one N atom on free-standing monolayer h-BN, 21.8° tilt grain boundary (pentagons and heptagons, B–B bonds), site reached on arriving from above, the relaxed defect's two sides being inequivalent and one designated upper
functional: r2SCAN+rVV10
ω_max of the guest (harmonic, fixed sheet): 840 1/cm
2nd highest harmonic wavenumber of the guest with the sheet frozen: 732 1/cm
3rd highest harmonic normal-mode frequency of the guest with all host atoms frozen: 417 1/cm

amorphous GeS2 network, reaction Ge-S + HCl → Ge-Cl + H-S of one molecule with one Ge-S bond, at one typical 2.27 Å bond of the attacked GeS4 unit, leaving S shared by 2 Ge with a bond angle of 82°, molecule adjacent prior to reaction
functional: r2SCAN+rVV10
remark: a learned potential made the glass
atoms-in-molecules (AIM) charge on the Ge undergoing attack: 1.38 e
atoms-in-molecules (AIM) net charge of the leaving sulfur: -0.72 e
net Bader charge on the reacting molecule's Cl: -0.41 e
Bader charge q(H) of the transferred atom: 0.33 e

bare Si(100), with buckled dimers (p(2×2)), surface Si atom (bonded to 3 Si, and to Cl of the adsorbate; 0.3 Å below the adsorbate-free surface's top heavy atom; one of 3 alike) beside reacted MoCl5 (split into Cl3Mo (on Si) and 2 × Cl (on Si)), coverage 0.85 per nm²
functional: r2SCAN+rVV10
remark: other products may be lower
shortest Si–Si bond length: 2.36 Å
maximum Si–Si bond length: 2.42 Å
Si–Cl(ads) bond length: 2.07 Å

C (Fd-3m), Si on C's site next to a vacancy of C, charge 0, spin 1, about D3d symmetry, nucleus: C with 3 C at 1.52 to 1.54 Å and 1 Si at 1.99 Å, with the most spin, mean of 6 alike
functional: HSE06
isotropic ¹³C hyperfine coupling constant: 39.0 MHz
b(¹³C) (where A∥ = a + 2b): 12.2 MHz
Voronoi spin population of the atom: 0.211 electrons
local s-channel spin population (PAW-sphere projection): 0.015 electrons
atomic p spin population ρp (PAW sphere): 0.134 electrons

SiH2F2 adsorbed on the (110) facet of Mo5Si3 with Si as the terminating layer
functional: rev-vdW-DF2
remark: this method missed its lab check on binding energies
adsorption free energy in the harmonic approximation at 200 °C and 10 Pa: 0.03 eV
adsorption free energy in the harmonic approximation at 300 °C and 10 Pa: 0.29 eV
adsorption free energy in the harmonic approximation at 400 °C and 10 Pa: 0.53 eV

TiAlN2 (I41/amd, No. 141), Cl_{i} diffusion, ground state Cl_N with the N atom pushed out, slow axis [001]
functional: r2SCAN + harmonic transition-state theory
remark: not checked against measurements; the small cell strains the interstitial, raising its energy; the small cell strains the saddle, raising its energy; a lower path may have been missed; most of the impurity would be trapped at vacancies, so a measured diffusivity would be lower
log₁₀[D(100 °C)/(m² s⁻¹)]: -59.8
log₁₀[D(400 °C)/(m² s⁻¹)]: -36.1
log₁₀[D(800 °C)/(m² s⁻¹)]: -25.2
apparent activation energy of the diffusion coefficient at 400 °C: 3.93 eV
log₁₀ of the diffusivity prefactor in m²/s at 400 °C: -6.7

α-AlF3, Al-site Pb (Pb_{Al})
functional: r2SCAN with HSE06 band edges
remark: spin-orbit coupling matters here, and is left out; the host's gap may be too narrow; this method missed its lab check
ε(+/0) − Ev: 4.23 eV
Ec − ε(+/0): 6.29 eV
ε(0/-) − Ev: 5.10 eV
Ec − ε(0/-): 5.42 eV

amorphous indium gallium oxide with an atomic In:Ga ratio of 1:1, Ga atom (bonded to 5 O at 1.87 to 2.05 Å), sample 6, generated by quenching, no defect introduced
functional: r2SCAN with semicore states
remark: such values missed their lab check; a learned potential made the glass
⁷¹Ga quadrupole coupling constant (C_Q): 19.4 MHz

interstitial O atom in the vicinity of the a-Al2O3/a-SiO2 interface, at a depth of 2.7 Å in amorphous Al2O3 from interface 1, bonded to 1 Al + 1 Si for q = 0 and to 3 Al for q = -2
functional: HISS
remark: one site in one model; includes a wider rearrangement of the stack; the defect moves or rebonds away from this site; not converged with the cell's size; its depth differs with its charge; the same calculation in HSE06 missed its lab check
effective correlation energy U (negative for negative-U behavior), charge state -1: -1.64 eV

the reactant complex of the gas-phase protolysis RhCl3 + (CH3)3CNH2 → Rh((CH3)3CNH)Cl2 + HCl, singlet
functional: ωB97X-D3(BJ)
remark: a ground state's spin is unsure
entropy relative to the separated reactants at 298 K and 1 bar: -182.0 J/(mol K)

OH-terminated SiO2(101) (α-cristobalite, single silanols, 4.9 OH nm⁻²), etch step (*O)SiCl3 + Cl2(g) → *OCl + SiCl4(g) (Cl2 breaking the last Si-O back bond; once the site has reacted with 2 HCl), 1.63 nm² slab model
functional: r2SCAN+rVV10
remark: this method missed its lab check on barriers; a lower path may exist
reaction barrier measured from the adsorbed initial state: 2.78 eV
transition-state energy minus the sum of the isolated reactant energies: 2.47 eV
reverse activation barrier with respect to the adsorbed final state: 1.37 eV
overall activation energy (maximum energy rise from any state to any later state, desorption included): 2.78 eV

a-In–Ga–Zn–O with cation ratio In:Ga:Zn = 1:3:6, O atom (bonded to 1 Ga and 2 Zn; to 1 Ga and 3 Zn without the defect; 3.13 Å from the defect) at interstitial H (charge +1; as a hydroxyl; nearest metals Zn at 2.3 Å, Zn at 2.4 Å, Zn at 2.5 Å, Zn at 2.6 Å and In at 2.8 Å)
functional: HSE06 on r2SCAN geometries
remark: such values missed their lab check; a learned potential made the glass; includes a lasting rearrangement of the glass; the sign means little, as η is near 1
¹⁷O C_Q: 4.74 MHz

tetragonal SrTiO3 (I4/mcm), Mo on Ti's site, net spin 0 μB at charge +2 and 1 μB at charge +1
functional: DD-r2SCAN
remark: depends on the cell's size; may include a distortion of the host itself; such values missed their lab check
FWHM at 0 K of the luminescence from hole capture by a centre of charge +1: 0.54 eV

gaseous Zn(GeH3)Cl, name: chloro(germyl)zinc
functional: G0W0@ωB97X-D3(BJ)//ωB97X-D3(BJ)
remark: not checked against measurements
ionisation energy of occupied level 2, counted from the highest, degenerate levels grouped: 11.4 eV
ionisation energy of occupied level 3, counted from the highest, degenerate levels grouped: 12.5 eV
ionisation energy of occupied level 4, counted from the highest, degenerate levels grouped: 13.0 eV
ionisation energy of occupied level 5, counted from the highest, degenerate levels grouped: 17.6 eV
ionisation energy of occupied level 6, counted from the highest, degenerate levels grouped: 18.0 eV
ionisation energy of occupied level 7, counted from the highest, degenerate levels grouped: 18.7 eV

Ni at the Σ13 (510)[001] symmetric tilt grain boundary in fcc Cu, substituting for Cu, 3.07 solute atoms per nm²
functional: r2SCAN
remark: the solute's site lies off the boundary plane
nearest-neighbour Ni–Cu spacing (minimum): 2.43 Å
Bader charge of the Ni solute: -0.07 e
grain boundary expansion relative to the clean boundary, measured along the boundary normal: -0.04 Å

Si0.5Ge0.5(100)-(2×1), with one H on each dimer atom, etch step Cl2(g) → Cl (on a further Ge) + Cl (on a further Si), with the surface's Si-Ge parted (the first reaction of Cl2 near the Si-Ge dimer bond of (*Ge)2(*GeH)SiH), near the site: one Ge atom starts bonded to H at 1.54, Si at 2.40, Si at 2.41, Si at 2.44 Å, 1.22 nm² cell
functional: r2SCAN+rVV10
remark: one random arrangement of the alloy
zero-point vibrational energy correction to the barrier from the adsorbed state: 0.00 eV
zero-point correction to the apparent activation barrier, measured from the separated reactants: 0.01 eV
ΔZPE of adsorption before reaction: 0.02 eV
ZPE correction to the reaction energy (separated reactants → product): 0.03 eV

VSi2 (P6222, No. 180), randomly distributed O interstitials, 3.2 defects per 100 lattice sites, initialized ferromagnetically, no phonons, orientationally averaged
functional: PBEsol + Kubo-Greenwood
remark: not checked against measurements; the host has few or slow carriers, so it may be off severalfold; the interstitials may not be on their most stable site; another site could change it twofold or more
spin-up residual resistivity (spin parallel to the initial moments): 270 μΩ·cm
residual resistivity ρ_↓ of the spin channel antiparallel to the initial magnetic moments: 270 μΩ·cm

monoclinic HfO2 (P21/c, No. 14), Hf-site Cr (Cr_{Hf}), charge state -1, 3 unpaired electrons
functional: r2SCAN + T-matrix
remark: not checked against measurements; the defect's scattering is probably a little low; a charged defect's resonance can depend on the cell's size; leaves out scattering by the defect's spin or reorientation; the host's anharmonic force constants fit less well than usual
lowest resonance frequency in phonon scattering from the phase shifts, including broad resonances: 4.3 THz

zincblende ZnS, Ag in an interstitial position (Ag_{i})
functional: DD-RSH-CAM
remark: a lower state may be missing; a further charge may be stable; this method missed its lab check
highest thermodynamically stable charge state: 1 e
lowest stable charge state: -1 e

exchange reaction SiF4(g) + SiH(CH3)3(g) → SiHF3(g) + SiF(CH3)3(g)
functional: ωB97X-D3(BJ)
length of the first reactant's silicon–fluorine bond undergoing reaction: 1.57 Å
Si–F Mayer bond order in the first reactant (reacting bond): 1.20
q_Hirshfeld(Si) in the first reactant: 0.69 e
reacting Si-H bond distance in reactant 2: 1.49 Å
Si-H Mayer BO (reacting bond, reactant 2): 0.94
Hirshfeld charge of the silicon atom in the second reactant: 0.36 e

HfZrO4 (Pc, No. 7), pair made of Hf-site W and Hf-site Ga (W_{Hf}–Ga_{Hf}), polar orthorhombic phase, Hf and Zr in alternate (001) planes, charge 0, spin 1/2, about C1 symmetry, nucleus: Zr with 7 O at 2.02 to 2.32 Å, 3.46 Å from the atom with the most spin
functional: PBEsol on HSE06 geometries
remark: hardly checked against measurements for such a metal; the isotropic part is numerically unsure by about 3 MHz; the isotropic part lacks core polarization
isotropic hyperfine parameter a for zirconium-91: -12.6 MHz

gas-phase dissociation VCl3(OtBu)⁻ → VCl3 + OtBu⁻
functional: ωB97M-V//ωB97X-D3(BJ)
remark: not checked against measurements
0 K dissociation energy: 4.94 eV

w-ZnO:Ca with Ca at 25% of cation sites, (0001) film, +3% biaxial strain, one Zn36Ca12O48 SQS, lowest-barrier unconstrained switching path found, 48 f.u.
functional: r2SCAN+rVV10
remark: not checked against measurements
ferroelectric switching barrier: 28.8 meV per formula unit

GaAs(110) (clean surface), etch step *GaCl2 + HCl(g) → *GaCl2-Cl + H (on 1 As), where Cl is shared with Ga (HCl splitting its H-Cl bond; once the site has reacted with 2 HCl), 1.35 nm² slab model
functional: r2SCAN+rVV10
ΔZPE for reactant adsorption: 0.04 eV
zero-point energy correction to the reaction energy relative to the separated reactants: 0.04 eV

CoAl (Pm-3m), free-standing 1.47 nm diameter [111] nanowire, 74 atoms per repeat, as Al37Co37
functional: r2SCAN on rescaled PBEsol geometries
remark: functionals differ widely on its moments
density of states at the Fermi level: 0.291 states/(eV atom)

bilayer of PtSSe (S-Pt-Se from the bottom) on GaS with its upper layer shifted 5/6 of the cell's long diagonal from AbbA AbC stacking, notation read upward, anions as capital letters, coherently strained to a shared lattice, AbbA-BcA at 1/3
functional: r2SCAN+rVV10
remark: not checked against measurements
E_rel vs. AbbA BcA stacking: 53.75 meV per unit cell
perpendicular distance between facing atomic planes of neighbouring layers: 3.469 Å
Δφ (electrostatic potential in vacuum, above minus below): 640.2 mV

Al(C2H5)2 adsorbed on the (10-11) facet of Ni2Al3 with Al as the terminating layer
functional: rev-vdW-DF2
net adsorbate charge (Bader partitioning of the electron density): -0.39 e
ΔΦ_ads at an area of 1.21 nm² per adsorbate: -0.12 eV
wavenumber of the stiffest harmonic adsorbate mode: 2999 1/cm

Si–O bond cleavage in SiF3-OSi(OH)3 (a cluster model of SiO2) by HF in aqueous solution, 6 additional explicit H₂O, etchant at 1 mol L⁻¹, associative reaction path
functional: ωB97M-V/C-PCM//B3LYP-D4
remark: this method missed its lab check
G(reactant complex) − G(separated reactants) at 25 °C: 17.4 kJ/mol
Gibbs free energy difference ΔG at 25 °C of transition state 1 (Si-F formation accompanied by H transfer) with respect to the sum of the isolated reactants: 36.4 kJ/mol
G(first intermediate, adduct) − G(separated reactants) at 25 °C: -1.6 kJ/mol
Gibbs free energy of TS2 (Si–O bond formation) relative to the separated reactants at 25 °C: 17.3 kJ/mol
G(INT2, adduct) − G(separated reactants) at 25 °C: 3.0 kJ/mol
TS3 free energy referenced to the free reactants (H transfer, 25 °C): 2.0 kJ/mol

GaN, Pt in an interstitial position (Pt_{i}), charge +1, spin 1/2, about C1 symmetry, nucleus: Ga with 4 N at 1.92 to 1.98 Å and 1 Pt at 2.65 Å, 2.65 Å from the atom with the most spin
functional: HSE06
remark: the isotropic part lacks core polarization
A_iso(⁶⁹Ga): -21.7 MHz
dipolar hyperfine coupling T(⁶⁹Ga) (A∥ = A_iso + 2T): 0.55 MHz

Mo(110) (clean), band of the scissor of CH2 bonded to C and three Mo (one mode per cell) at the reacting site after the step Et* → CH2=CH2* + H* (earlier: Et is adsorbed alone), A_cell = 1.1 nm²
functional: rev-vdW-DF2
remark: such values missed their lab check in r2SCAN+rVV10; the product may have lower forms
harmonic frequency ω: 1393 1/cm

La-V co-doped m-HfO2 (P21/c), 3.12 cat% La and 3.12 cat% V, fully relaxed, single Hf30LaVO64 SQS
functional: HSE06
remark: not checked against measurements
computed band gap (counting any defect levels): 3.29 eV

one Si atom on free-standing monovacancy (V_C) graphene
functional: HSE06-D3(BJ) on r2SCAN+rVV10 geometries
remark: barely checked against measurements
energy relative to an adatom on the pristine sheet, at its deepest site: -8.43 eV